Compound, Case, Functional, Remark, Result
AlI3* on Al3Ti(110) (Al-terminated) with 6.4 I per nm² pre-adsorbed, periodic surface cell of 1.4 square nanometres, optB88-vdW//rev-vdW-DF2, "the same calculation in rev-vdW-DF2 missed its lab check on clean surfaces; the layer rearranges into a higher form than its reference, and a lower one may exist; an adsorbed state may be short-lived; it may split as it lands; the layer has a lower arrangement that the search missed", adsorption energy E_ads (negative = bound) 0.87 eV; coverage-induced change in adsorption energy from the clean surface (positive if weaker) 3.25 eV
H2 adsorbed on Mo(321) precovered with 2.7 CH2CHCH2 per nm², 1.11 nm² cell, rev-vdW-DF2, this method missed its lab check on clean surfaces, adsorption energy E_ads (negative = bound) -0.22 eV
MoCl4* on Mo3Si(110) (Si-terminated) with 14.8 H per nm² pre-adsorbed, periodic surface cell of 1.35 square nanometres, rev-vdW-DF2, this method missed its lab check on clean surfaces; an adsorbed state may be short-lived, adsorption energy E_ads (negative = bound) -2.96 eV
NH3/Ru(0001) precovered with cod at a density of 1.3 nm⁻², "1.59 nm² cell, cod: 1,5-cyclooctadiene", optB88-vdW//rev-vdW-DF2, the same calculation in rev-vdW-DF2 missed its lab check on clean surfaces, adsorption energy E_ads (negative = bound) -0.96 eV
acetylacetone (enol) adsorbed on amorphous Si3N4 with 4.3 F and 4.3 NH per nm², "adsorbed without dissociation, 0.86/nm²", ωB97M-V//r2SCAN+rVV10, "not checked against measurements; one small patch, and a learned potential made the glass; the surface is metastable, as it has a lower form", adsorption energy (negative if bound) -0.90 eV
"MeOH adsorbed on AlN(10-10), with one F on each top Al and one H on each top N", "adsorbed without dissociation, 1.08/nm²", RPBE-D3//r2SCAN+rVV10, not checked against measurements, adsorption energy (negative if bound) -0.68 eV
"Sn(NMe2)4 adsorbed on bare θ-TaN(0001), ending in Ta", "coverage 1.12 per nm², intact", vdW-DF2, "the same calculation in r2SCAN+rVV10 missed its lab check; the surface is metastable, as it has a lower form; at best metastable, as a reacted form is lower in r2SCAN+rVV10", adsorption energy (negative if bound) -0.73 eV
SiCl4 adsorbed on Si-terminated NbSi2(10-12) precovered with 3.3 N(CH3)2 per nm², 1.53 nm² cell, r2SCAN+rVV10//rev-vdW-DF2, the same calculation in rev-vdW-DF2 missed its lab check on clean surfaces; the search may have missed a lower arrangement of the layer, adsorption energy E_ads (negative = bound) -0.49 eV; coverage-induced change in adsorption energy from the clean surface (positive if weaker) -0.08 eV
SiH2Cl2 adsorbed on Si-terminated CoSi2(111) precovered with 1.3 iPr-amd per nm², "1.49 nm² cell, iPr-amd: N,N'-diisopropylacetamidinate", optB88-vdW//rev-vdW-DF2, the same calculation in rev-vdW-DF2 missed its lab check on clean surfaces, adsorption energy E_ads (negative = bound) -0.51 eV
Ru(Me-amd)2(CO)2 adsorbed on Al-terminated RuAl(100) precovered with 14.9 Al per nm², "1.61 nm² cell, Me-amd: N,N'-dimethylacetamidinate", rev-vdW-DF2, this method missed its lab check on clean surfaces; the surface itself rearranges; the layer is metastable, adsorption energy E_ads (negative = bound) -2.23 eV
"EtSH adsorbed on GaN(10-10), with one F on each top Ga and one H on each top N", "adsorbed without dissociation, 1.01/nm²", HSE06-D3//r2SCAN+rVV10, not checked against measurements, adsorption energy (negative if bound) -0.76 eV
CF4 adsorbed on bare Ti(0001), "coverage 0.84 per nm², intact", rev-vdW-DF2, the same calculation in r2SCAN+rVV10 missed its lab check; the program warned about an electronic state, adsorption energy (negative if bound) -0.12 eV
Sc(Me-amd)Cp2 adsorbed on Al/Sc-terminated Al3Sc(111) precovered with 2.0 (Cp) per nm², "2.03 nm² cell, Me-amd: N,N'-dimethylacetamidinate", optB88-vdW//rev-vdW-DF2, the same calculation in rev-vdW-DF2 missed its lab check on clean surfaces, adsorption energy E_ads (negative = bound) -1.31 eV; coverage-induced change in adsorption energy from the clean surface (positive if weaker) 0.01 eV
O2 on CH2CHCH2-precovered Rh(211) (2.8 CH2CHCH2/nm²), periodic surface cell of 1.07 square nanometres, optB88-vdW//rev-vdW-DF2, the same calculation in rev-vdW-DF2 missed its lab check on clean surfaces, adsorption energy E_ads (negative = bound) -2.00 eV
CH3 adsorbed on Si-terminated tetragonal MoSi2(112) precovered with 3.6 (Cp) per nm², periodic surface cell of 1.65 square nanometres, optB88-vdW//rev-vdW-DF2, the same calculation in rev-vdW-DF2 missed its lab check on clean surfaces; the search may have missed a lower arrangement of the layer, adsorption energy E_ads (negative = bound) -2.32 eV
"acetic acid adsorbed on bare Ge(111), with adatoms and rest atoms (2×2)", "adsorbed without dissociation, 0.60/nm²", r2SCAN+rVV10, "this method missed its lab check; at best metastable, as a reacted form is lower in r2SCAN+rVV10", adsorption energy (negative if bound) -0.48 eV
O3/Ir(111) with 1.9 EtCp nm⁻² preadsorbed, periodic surface cell of 1.61 square nanometres, r2SCAN+rVV10//rev-vdW-DF2, "the same calculation in rev-vdW-DF2 missed its lab check on clean surfaces; includes a transfer of charge that depends on the cell, and is probably overstated; an adsorbed state may be short-lived; only a state on top of the layer, and a chemisorbed one may have been missed; it may split as it lands", adsorption energy E_ads (negative = bound) -0.90 eV
CH4 on α-SiO2(0001) (quartz) with 9.7 F/nm², "adsorbed without dissociation, 0.70/nm²", r2SCAN+rVV10, not checked against measurements, adsorption energy (negative if bound) -0.14 eV
SiH2Cl2 on the clean zb-ZnS(110) surface, "adsorbed without dissociation, 0.82/nm²", r2SCAN+rVV10, this method missed its lab check, adsorption energy (negative if bound) -0.62 eV
Ni(tmeda)Cl2 adsorbed on Al/Ni-terminated NiAl(110) precovered with 11.0 H per nm², "1.64 nm² cell, tmeda: tetramethylethylenediamine", r2SCAN+rVV10//rev-vdW-DF2, "the same calculation in rev-vdW-DF2 missed its lab check on clean surfaces; may be bound too weakly, as this method favours another spin", adsorption energy E_ads (negative = bound) -1.60 eV; coverage-induced change in adsorption energy from the clean surface (positive if weaker) -0.16 eV
PH3 on Si(100)-(2×1) with each dimer atom capped by a single Br, "adsorbed without dissociation, 0.85/nm²", RPBE-D3//r2SCAN+rVV10, not checked against measurements, adsorption energy (negative if bound) -0.17 eV
Cu(hfac)(cod) adsorbed on Al/Cu-terminated θ-CuAl2(101), "cod: 1,5-cyclooctadiene, hfac: hexafluoroacetylacetonate", rev-vdW-DF2, this method missed its lab check, "adsorption energy E_ads (negative = bound) -2.43 eV; formation energy with Cu(s), CH4(g), H2O(g), HF(g) and H2(g) as reference species 15.52 eV"
CF2 on the fluorinated hexagonal La2O3(0001) surface (F coverage 15.0 per nm²), "adsorbed without dissociation, 0.83/nm²", ωB97M-V//r2SCAN+rVV10, "not checked against measurements; one of several forms of this termination; the surface is metastable, as it has a lower form", adsorption energy (negative if bound) -0.53 eV
"Hf(NEtMe)4 adsorbed on hydroxylated wurtzite ZnO(0001), with 5.6 bridging OH per nm²", "adsorbed without dissociation, 0.69/nm²", HSE06-D3//r2SCAN+rVV10, not checked against measurements; the slab has an unscreened polarization field; a bond of the surface opens, adsorption energy (negative if bound) -2.86 eV
GeCl4 on clean monoclinic HfO2(-111), "adsorbed without dissociation, 0.76/nm²", HSE06-D3//r2SCAN+rVV10, "not checked against measurements; at best metastable, as a reacted form is lower in r2SCAN+rVV10", adsorption energy (negative if bound) -2.02 eV
HCl* on Si-terminated tetragonal WSi2(112) with F* preadsorbed at 12.1 nm⁻², periodic surface cell of 1.24 square nanometres, rev-vdW-DF2, this method missed its lab check on clean surfaces; the surface itself rearranges; the layer has a lower arrangement that the search missed; the search may have missed a lower arrangement of the layer; may include a further rebuilding of the surface, adsorption energy E_ads (negative = bound) -0.25 eV; coverage-induced change in adsorption energy from the clean surface (positive if weaker) 0.02 eV
NiCp(NO) adsorbed on Ni/Si-terminated NiSi(111) precovered with 5.2 CH3 per nm², periodic surface cell of 1.16 square nanometres, optB88-vdW//rev-vdW-DF2, "the same calculation in rev-vdW-DF2 missed its lab check on clean surfaces; the layer rearranges into a higher form than its reference, and a lower one may exist; an adsorbed state may be short-lived", adsorption energy E_ads (negative = bound) -0.93 eV; coverage-induced change in adsorption energy from the clean surface (positive if weaker) 1.93 eV
SiH3N(CH3)2 on the Co/Si-terminated (100) surface of CoSi at an initial Cl coverage of 8.5 atoms nm⁻², periodic surface cell of 1.17 square nanometres, RPBE//rev-vdW-DF2, the same calculation in rev-vdW-DF2 missed its lab check on clean surfaces; the surface itself rearranges, adsorption energy E_ads (negative = bound) 0.19 eV
adsorbed SiCl4 on the Ni-terminated δ-phase Ni2Si(100) slab (lattice parameters b < a < c) with a preadsorbed Cl coverage of 5.7 nm⁻², periodic surface cell of 1.05 square nanometres, rev-vdW-DF2, this method missed its lab check on clean surfaces, adsorption energy E_ads (negative = bound) -0.68 eV; coverage-induced change in adsorption energy from the clean surface (positive if weaker) 0.27 eV
C2H6 adsorbed on a bare GaAs(110) slab, "adsorbed without dissociation, 0.74/nm²", ωB97M-V//r2SCAN+rVV10, the same calculation in r2SCAN+rVV10 missed its lab check, adsorption energy (negative if bound) -0.32 eV
adsorbed Ni(CO)4 on the silicon-terminated (111) surface of NiSi2 already bearing 5.2 CO per square nanometer, periodic surface cell of 1.15 square nanometres, RPBE//rev-vdW-DF2, the same calculation in rev-vdW-DF2 missed its lab check on clean surfaces, adsorption energy E_ads (negative = bound) 0.30 eV; coverage-induced change in adsorption energy from the clean surface (positive if weaker) 0.10 eV
"CF2 adsorbed on fluorinated bixbyite In2O3(111), with 10.1 F per nm²", "coverage 0.56 per nm², intact", RPBE-D3//r2SCAN+rVV10, "not checked against measurements; electrons probably enter the slab's conduction band, so it's sensitive to the cell and method; a lower structure may have been missed; one of several forms of this termination", adsorption energy (negative if bound) -1.79 eV